{"compound": "copper indium diselenide (110) with a dysprosium chloride (010) overlayer", "method": "r²SCAN+rVV10", "interfacial work of separation [J m-2]": 0.179, "shortest film–substrate distance [Å]": 3.44, "interface dipole potential [eV]": -0.192}
{"compound": "AlSc/alumina interface", "method": "r2SCAN", "remark": "a learned potential made the glass; this method failed a lab check: effective work function on HfO₂", "effective work function [eV]": 3.53}
{"compound": "RaGeS3", "space_group": "P21/c", "method": "an estimate of the branch point (r²SCAN+rVV10)", "branch-point energy relative to the valence band maximum [eV]": 1.59}
{"compound": "tungsten digermanide/cadmium sulfide (0001)", "method": "r2SCAN", "interfacial energy [J m-2]": 1.29}
{"compound": "TiPtSn(100) with an yttrium monoselenide (100) overlayer", "method": "r²SCAN+rVV10 with HSE06 band edges", "remark": "this method failed a lab check: a barrier's change between two metals on one substrate", "electron Schottky barrier [eV]": 0.672, "hole Schottky barrier [eV]": 0.533}
{"compound": "Bi₂TeO₅(100) with a zirconium(0001) overlayer", "method": "r²SCAN+rVV10 with HSE06 band edges", "remark": "this method failed a lab check: a barrier's change between two metals on one substrate", "electron Schottky barrier [eV]": 0.983, "hole Schottky barrier [eV]": 2.10}
{"compound": "trigonal germanium dioxide (101̄1) with a PdCoO₂(0001) overlayer", "method": "r²SCAN+rVV10", "shortest film–substrate distance [Å]": 1.96}
{"compound": "potassium zinc fluoride (100) with a lead(100) overlayer, fit 2", "method": "r²SCAN+rVV10", "shortest film–substrate distance [Å]": 3.01, "interface dipole potential [eV]": -0.359}
{"compound": "HoPd5Al2", "space_group": "I4/mmm", "method": "r2SCAN", "remark": "4f moments left out", "net magnetic moment μ [μ_B/atom]": 0.00}
{"compound": "Ba₂HfS₄(001) with an AuZn(100) overlayer", "method": "r²SCAN+rVV10", "shortest film–substrate distance [Å]": 2.36, "interface dipole potential [eV]": 1.43}
{"compound": "Ag₂BaSnS₄(001) with an indium(110) overlayer", "method": "r²SCAN+rVV10 with HSE06 band edges", "remark": "this method failed a lab check: a barrier's change between two metals on one substrate", "electron Schottky barrier [eV]": 0.558, "hole Schottky barrier [eV]": 0.763}
{"compound": "rhombohedral lanthanum aluminate (011̄2) with a bismuth oxychloride (001) overlayer", "method": "r²SCAN+rVV10", "shortest film–substrate distance [Å]": 3.13}
{"compound": "cobalt aluminide (110)/rhombohedral perovskite-type lanthanum aluminate (101̄4) stack", "method": "r²SCAN+rVV10", "film–substrate separation [Å]": 2.27}
{"compound": "SrTiN₂(001) with a ruthenium(101̄0) overlayer", "method": "r²SCAN+rVV10", "remark": "this method failed a lab check: work of separation", "interfacial work of separation [J m-2]": 1.59}
{"compound": "CuRhO₂(101̄4)/strontium titanate (110) heterojunction", "method": "r²SCAN+rVV10 with HSE06 band edges", "hole barrier from CuRhO₂ into SrTiO₃ [eV]": 1.48, "electron barrier from SrTiO₃ into CuRhO₂ [eV]": 0.434}
{"compound": "calcium sulfide (100)/iron disilicide (110) heterojunction", "method": "r²SCAN+rVV10 with HSE06 band edges", "hole barrier from CaS into FeSi₂ [eV]": -2.01, "electron barrier from FeSi₂ into CaS [eV]": -0.242}
{"compound": "molybdenum(110)/rutile-type magnesium fluoride (101) stack", "method": "r²SCAN+rVV10", "film–substrate separation [Å]": 2.07}
{"compound": "Fd-3m Lu2Ti2O7(100) on Fm-3m RbBr(100)", "method": "r²SCAN+rVV10", "interfacial work of separation [J m-2]": 0.586, "shortest film–substrate distance [Å]": 2.55, "interface dipole potential [eV]": 1.72}
{"compound": "gallium phosphide/In₀.₁₈₇₅Al₀.₄₃₇₅Ga₀.₃₇₅P heterostructure, coherently strained to (001)-oriented In₀.₁₂₅Ga₀.₈₇₅P", "method": "HSE06 + spin-orbit coupling", "electron barrier from GaP into In₀.₁₈₇₅Al₀.₄₃₇₅Ga₀.₃₇₅P [eV]": -0.142, "hole barrier from GaP into In₀.₁₈₇₅Al₀.₄₃₇₅Ga₀.₃₇₅P [eV]": 0.253, "computed band gap Eg of GaP [eV]": 2.07, "computed band gap Eg of In₀.₁₈₇₅Al₀.₄₃₇₅Ga₀.₃₇₅P [eV]": 2.18}
{"compound": "scandium(0001)/rock salt-type titanium carbide (001) stack", "method": "r²SCAN+rVV10", "interfacial work of separation [J m-2]": 3.31, "min(W_sep, 2γ_metal) [J m-2]": 3.00, "contact angle [deg]": 0, "film–substrate separation [Å]": 1.98}
{"compound": "In₀.₆₂₅Al₀.₃₇₅As₀.₆₂₅Sb₀.₃₇₅/In₀.₁₂₅Al₀.₈₁₂₅Ga₀.₀₆₂₅Sb heterostructure, coherently strained to (001)-oriented GaSb", "method": "HSE06 + spin-orbit coupling", "electron barrier from In₀.₆₂₅Al₀.₃₇₅As₀.₆₂₅Sb₀.₃₇₅ into In₀.₁₂₅Al₀.₈₁₂₅Ga₀.₀₆₂₅Sb [eV]": 0.753, "hole barrier from In₀.₆₂₅Al₀.₃₇₅As₀.₆₂₅Sb₀.₃₇₅ into In₀.₁₂₅Al₀.₈₁₂₅Ga₀.₀₆₂₅Sb [eV]": -0.210, "computed band gap Eg of In₀.₆₂₅Al₀.₃₇₅As₀.₆₂₅Sb₀.₃₇₅ [eV]": 0.775, "computed band gap Eg of In₀.₁₂₅Al₀.₈₁₂₅Ga₀.₀₆₂₅Sb [eV]": 1.32}
{"compound": "palladium(001)/X1 oxyorthosilicate-type lanthanum oxyorthosilicate (1̄01) stack", "method": "r²SCAN+rVV10", "remark": "this method failed a lab check: a work of adhesion's change between two substrates", "interfacial work of separation [J m-2]": 1.18, "min(W_sep, 2γ_metal) [J m-2]": 1.18, "contact angle [deg]": 116}
{"compound": "BaMg₂As₂(0001) with a calcium(111) overlayer", "method": "r²SCAN+rVV10", "shortest film–substrate distance [Å]": 3.11, "interface dipole potential [eV]": 0.216}
{"compound": "cesium hexachloroplumbate(IV) (110) with a zirconium ditelluride (0001) overlayer", "method": "r²SCAN+rVV10", "remark": "this method failed a lab check: work of separation", "interfacial work of separation [J m-2]": 0.168}